First-principles data

RPBE on rescaled PBEsol geometries run on MoSi2 (molybdenum disilicide), [1-11]-oriented step edge on the (110) face, C11b structure, unreconstructed, one layer high, from the vicinal (3 2 -1) surface with terraces 9.8 Å wide, second lowest-energy edge termination in PBEsol at midway chemical potentials, whose least coordinated atom is Si with 5 neighbours, with 1 more Si atom per period than the crystal and its terraces would have (remark: such dipoles came out smaller than the few measured ones) finished: step dipole moment per period (positive if it lowers the work function) = -0.658 D
HSE06 ΔSCF on r2SCAN geometries run on amorphous oxide of In and Zn in the atomic ratio 1:3, O atom (neighbours Zn at 1.93 Å (which has 4 O), Zn at 1.98 Å (4 O), Zn at 2.05 Å (4 O), In at 2.22 Å (6 O); 2.14 Å from the defect) at an O vacancy (charge +2; the missing O was bonded to 3 In and 1 Zn; nearest metals Zn at 1.7 Å, In at 2.6 Å, In at 2.7 Å, In at 2.8 Å and Zn at 3.2 Å) (remark: not checked against measurements; a learned potential made the glass; includes a lasting rearrangement of the glass; without the cell's charged background, about 0.2 eV higher per unit of positive charge) finished: core-level O 1s binding-energy shift (relative to its element's mean in the defect-free film) = 0.07 eV
r2SCAN+rVV10 run on OH/4H-SiC(0001) (one adsorbate on each top Si) after OH → Cl substitution at 3.1 nm⁻², reaction OH(surface) + HCl(g) → Cl(surface) + H2O(g), 0.98 nm² cell (remark: this method missed its lab check on metals; on the hexagonally stacked one of this polytype's two terraces; the starting surface has a lower form) finished: mean reaction energy (from zero up to this coverage) = 0.42 eV, mean reaction energy (from 1.0 per nm² up to this coverage) = 0.43 eV
RPBE on rescaled rev-vdW-DF2 geometries run on substitutional W at the Ni site 2.1 Å below the Al/Ni-terminated NiAl(110) surface (remark: the same calculation in rev-vdW-DF2 missed its lab check on pure metals) finished: substitution energy (W taken from solid W, Ni returned to ferromagnetic solid Ni) = 2.57 eV, segregation energy (from the like site 4.2 Å deep, negative if this site is favored) = 0.24 eV
r2SCAN run on a-InGaZnO4 (low density, 5.53 g/cc), Ga atom (bonded to 4 O; 3.41 Å from the defect) at an O vacancy holding one H (charge -1; as H on metal; the missing O was bonded to 2 In, 1 Ga and 1 Zn; nearest metals Zn at 1.9 Å, Ga at 2.0 Å, In at 2.6 Å, In at 2.8 Å and Ga at 3.2 Å) (remark: not checked against measurements; a learned potential made the glass; metals trap two of the electrons, and in HSE06 such forms are almost never as stable as charge +1; without the cell's charged background, about 0.2 eV higher per unit of positive charge; with the core hole its sign may differ) finished: initial-state Ga 1s binding-energy shift (relative to its element's mean in the defect-free film) = -0.06 eV, initial-state Ga 1s binding-energy shift (relative to the same atom without the defect) = -0.21 eV
B2GP-PLYP-D3(BJ)//ωB97X-D3(BJ) run on gas-phase dissociative electron attachment e⁻ + SiEt(NMe2) → SiEt⁻ + NMe2 (remark: not checked against measurements) finished: thermochemical threshold energy at 0 K = 3.18 eV
RPBE//rev-vdW-DF2 run on the reaction Ta(CH3O)(NH)* + H* → Ta(NH)* + CH3OH* on N-terminated ε-TaN(10-11) (remark: only an estimate, as no saddle converged) finished: activation barrier from the separately adsorbed reactants = 2.85 eV
PBE0-D3(BJ)/SMD//B3LYP-D4 run on H2O + Al(OH)2(NHAl(OH)2(H2O))(H2O) → Al(OH)2(NH2)(H2O) + Al(OH)3(H2O) in aqueous solution, undissociated molecules at 1 mol/L in pure water, no explicit solvent (remark: checked against only a few measurements) finished: Gibbs energy of reaction at 25 °C = -27.0 kJ/mol
HSE06 on r2SCAN+rVV10 geometries run on HfO2, tetragonal, S.G. P42/nmc, cation sites 3.12% Y and 3.12% Nb, stress-free, one quasi-random Hf30YNbO64 cell (remark: not checked against measurements) finished: calculated band gap (counting any defect levels) = 4.97 eV
r2SCAN+rVV10 run on the 180° domain wall on (10-10) in wurtzite Al0.833Y0.083B0.083N, the zigzag inversion boundary IDB*, one random arrangement of 216 sites (remark: not checked against measurements; the walls aren't all flat) finished: wall energy = 230 mJ/m², mean barrier for the wall to move one step, held flat = 544 mJ/m²
rev-vdW-DF2 run on reaction MoCp(CO)2(NO)* + O* → Mo(CO)2(NO)* + cyclo[CH(O)CHCHCHCH]* on Mo(110) (remark: this method puts whole depositions too far uphill) finished: reaction energy (each species adsorbed separately) = 1.84 eV
r2SCAN+rVV10 run on polar orthorhombic (Pca21) ZrO2 with Te on 3.12% of the cation sites, stress-free, one quasi-random Zr31TeO64 cell, uniform polarization reversal with oxygen crossing the cation planes, through Pbcm (remark: not checked against measurements) finished: switching barrier = 136.8 meV per formula unit, energy of the reversed state relative to the start, with the dopants left in place = 0.0 meV per formula unit, spontaneous polarization (half the charge switched along c) = 68.0 μC/cm²
r2SCAN+rVV10 run on Si(100)-(2×1), with one Br on each dimer atom, etch step (*Si)2SiBr2 → the surface without it + SiBr2(g) (SiBr2 leaving; once the site has reacted with 1 Br2), 1.18 nm² cell (remark: includes the strain of a crowded layer; one ligand starts as a bridge to another atom) finished: zero-point correction to the reaction energy (to the separated products) = -0.09 eV
rev-vdW-DF2 run on Mo3Si (trimolybdenum silicide) [Pm-3n], (110) facet, outer planes as cut: Mo2/Si2/Mo2/Mo2 at depths of 0.0/0.9/1.7/2.6 Å (remark: not checked against measurements) finished: work function = 4.18 eV
optB88-vdW//r2SCAN+rVV10 run on bare a-HfO2, reaction [C4H9S]* + MoO2Cl2 → Cl* + [C4H9S]MoO2Cl at a full inhibitor layer of butanethiol (bound by BuSH → C4H9S* + H*; 0.8 per nm²), 1.19 nm² cell (remark: not checked against measurements; an unconfirmed saddle; one patch of a glass that a learned potential made) finished: transition-state energy (relative to the separated reactants) = -1.05 eV, activation barrier (from the adsorbed state) = 1.23 eV
r2SCAN + defect scattering theory run on Ni2Si (dinickel silicide) [Pnma], Cl dopant on a Ni site, the 4c Ni site whose nearest neighbor is Si at 2.32 Å (remark: not checked against measurements) finished: residual resistivity in the dilute limit (averaged over directions) = 33.8 μΩ cm per at.%, residual resistivity in the dilute limit (along a) = 30.6 μΩ cm per at.%, residual resistivity in the dilute limit (along b) = 31.2 μΩ cm per at.%, residual resistivity in the dilute limit (along c) = 39.5 μΩ cm per at.%
HSE06 run on dangling bond of Ge3≡Ge• type near the Ge(001)/GeO2 interface (model 2), 0.0 Å into the Ge from interface 2 (remark: one site in one model; one charge is only metastable; this method failed its lab check on Si and SiC) finished: transition level above valence band of Ge (+1/0) = -0.37 eV, transition level below conduction band of Ge (+1/0) = 1.03 eV, transition level above valence band of amorphous GeO2 (+1/0) = 2.98 eV, transition level below conduction band of amorphous GeO2 (+1/0) = 2.21 eV
HSE06 run on ZnO (zinc oxide), Si dopant on a Zn site, in its lowest form at each charge (remark: not checked against measurements) finished: relaxation volume (charge +2, Fermi level at the valence band top) = 1.3 Å³, relaxation volume (charge +2, Fermi level at the conduction band bottom) = 6.5 Å³, slope of the formation energy with tensile biaxial strain in the (001) plane (charge +2, Fermi level at the valence band top) = -39 meV/%, slope of the formation energy with tensile strain under uniaxial stress along [100] (charge +2, Fermi level at the valence band top) = -11 meV/%
r2SCAN+rVV10//rev-vdW-DF2 run on reaction Co(CH2CHCH2)(CO)3(g) + 2 SiHCl3(g) + 1/2 H2(g) → CoSi(s) + SiCl4(g) + 3/2 C2H4(g) + 3 CO(g) + 2 HCl(g) (remark: this method missed its lab check, putting depositions too far uphill) finished: electronic reaction energy = 3.26 eV, reaction free energy with each gas at 1 bar (200 °C) = 0.48 eV, reaction free energy with each gas at 1 bar (300 °C) = -0.07 eV, reaction free energy with each gas at 1 bar (400 °C) = -0.60 eV
RPBE run on interstitial B at the (211) TB in C11b-type WSi2, one solute atom per 0.85 nm² (remark: not checked against measurements) finished: Rice-Wang change in the work of separation per solute atom (negative if embrittling) (solute left where the cleavage finds it) = -0.35 eV
r2SCAN+rVV10 run on the coincidence interface of Cu(111) with two sheets of 2H-MoS2, matched at 19:12 surface cells, rotated by 6.6°, MoS2 strained by -0.2% and -0.2% (remark: not checked against measurements; an idealized interface) finished: work of cleaving inside the Cu, leaving its interfacial layer attached = 3.53 J/m²
r2SCAN+rVV10 run on non-crystalline SiBCN with 8 atom % H (represented by Si28B24N54C8H10), one Ar atom, at one cell's bottleneck, in a ring of 8 Si, 3 B and 11 N atoms, centred 1.98 Å from the nearest atom of the undisturbed glass, closest contact Ar to H 2.27 Å (remark: not checked against measurements; the glass is a bond-switching model) finished: barrier to permeation (highest point of the easiest path through the glass, relative to the free gas) = 1.52 eV, zero-point correction to the barrier to permeation = 0.03 eV
r2SCAN+rVV10 run on rock salt Al0.67Sc0.33N with In on 16.7% of the cation sites, stress-free, one quasi-random Al24Sc16In8N48 cell finished: effective coordination number of N = 5.6, mean bond length of N = 2.138 Å
HSE06//r2SCAN+rVV10 run on AlN(10-10), with one NH2 on each top Al and one H on each top N, after replacing 4.3 NH2 per nm² by Cl, reaction NH2(surface) + HCl(g) → Cl(surface) + NH3(g), 0.93 nm² cell (remark: not checked against measurements) finished: mean reaction energy (from zero up to this coverage) = -0.98 eV, mean reaction energy (from 2.2 per nm² up to this coverage) = -0.93 eV
HSE06 ΔSCF on r2SCAN+rVV10 geometries run on hydroxylated α-Al2O3(0001) slab carrying 15.3 bridging OH groups per square nanometer of surface, surface Al atom (bonded to 6 O; 0.9 Å below the surface's top heavy atom; one of 7 alike) finished: core-level Al 2p3/2 binding-energy shift (relative to the substrate's own line) = -0.05 eV
ωB97M-V//ωB97X-D3(BJ) run on electron-impact dissociative attachment of GaClI gas forming GaI and Cl⁻ (remark: not checked against measurements) finished: thermochemical threshold energy at 0 K = -1.42 eV
r2SCAN run on wurtzite-structure Al0.75Sc0.25N with 8.33% of its cation sites occupied by Ga, (0001) film at -1% biaxial strain, one quasi-random Al32Sc12Ga4N48 cell (remark: the same calculation in r2SCAN+rVV10 missed its lab check) finished: optical permittivity perpendicular to c = 4.85, optical permittivity along c = 5.06
r2SCAN run on 4H-SiC (space group P6₃mc) in which B replaces 2.78% of the Si atoms (1.3×10²¹ cm⁻³), periodic array of neutral dopants, site beside 4 C (hexagonal), at the undoped r2SCAN lattice, site symmetry 3m, no spin-orbit coupling (remark: not checked against measurements; another form is close in energy, and other methods may prefer it) finished: Fermi level below the valence band edge (undoped host with as many holes in rigid bands) = 0.197 eV, density of states at the Fermi level (undoped host with as many holes in rigid bands) = 1e+22 per eV per cm³
LAK ΔSCF on r2SCAN geometries run on amorphous In-Zn oxide (In:Zn = 1:5), Zn atom (with a share of the trapped electrons; neighbours O at 2.01, 2.05 and 2.21 Å; nearest metal Zn at 2.68 Å; 2.54 Å from the defect) at interstitial H (charge -1; as a hydroxyl; nearest metals In at 2.3 Å, Zn at 2.4 Å, Zn at 2.5 Å, Zn at 2.5 Å and Zn at 2.6 Å) (remark: not checked against measurements; a learned potential made the glass; metals trap two of the electrons, and in HSE06 such forms are almost never as stable as charge +1; without the cell's charged background, about 0.2 eV higher per unit of positive charge) finished: core-level Zn 2p binding-energy shift (relative to its element's mean in the defect-free film) = 0.52 eV
r2SCAN+rVV10 run on amorphous C96H54 (a-C:H, [H] = 36 at.%), one NH3 molecule, at one cell's lowest site, centred 2.12 Å from the nearest atom of the undisturbed glass, closest contact H to C 2.11 Å, at rest (remark: the glass is a bond-switching model; for the intact gas, which may also react with the glass) finished: harmonic wavenumber of the guest with the glass held still (7th highest mode) = 350 cm-1, harmonic wavenumber of the guest with the glass held still (8th highest mode) = 320 cm-1, harmonic wavenumber of the guest with the glass held still (9th highest mode) = 260 cm-1, harmonic wavenumber of the guest with the glass held still (10th highest mode) = 250 cm-1, harmonic wavenumber of the guest with the glass held still (11th highest mode) = 170 cm-1, harmonic wavenumber of the guest with the glass held still (12th highest mode) = 110 cm-1
r2SCAN run on an extra Ru atom in amorphous ZrO2, charge 0, mean over cells' lowest sites (remark: a learned potential made the glass) finished: Bader charge of Ru = 0.34 e, net spin moment = 0 μB
r2SCAN run on Al3Sc (scandium trialuminide) [Pm-3m], freestanding 2.36 nm thick membrane with (111) surface orientation, made, 10 atomic layers finished: relaxed interlayer spacing (layers 1 and 2 from the top) = 2.419 Å, relaxed interlayer spacing (layers 2 and 3 from the top) = 2.387 Å, relaxed interlayer spacing (layers 3 and 4 from the top) = 2.365 Å